H_i in amorphous InGaZnO4 generated with a cooling rate of 270 K/ps, N = 168 atoms, sample 3, E_F − E_CBM = 0, with respect to ½H2 by r²SCAN (remark: a learned potential made the glass; not checked against measurements; the trap may ionise in a larger cell; includes a lasting rearrangement of the glass) -> minimum E_form over sites (q = -1, hydroxyl next to 2 trapped electrons) 0.28 eV
O + Ba system (two neutral atoms in free space), lowest-lying state found, unrestricted orbitals by scalar-relativistic r²SCAN -> spin-squared expectation value ⟨S²⟩ at 0.2 Å 2.00, spin-squared expectation value ⟨S²⟩ at 0.25 Å 1.01, spin-squared expectation value ⟨S²⟩ at 0.3 Å 2.00, spin-squared expectation value ⟨S²⟩ at 0.35 Å 2.00, spin-squared expectation value ⟨S²⟩ at 0.4 Å 2.01, spin-squared expectation value ⟨S²⟩ at 0.45 Å 1.01